gaseous SnHMe, name: hydrido(methyl)tin | ωB97X-D3(BJ) | Sn Hirshfeld charge: 0.31 e | Hirshfeld charge of the lone H atom attached to the central Sn atom: -0.14 e | total Hirshfeld charge of the methyl group: -0.17 e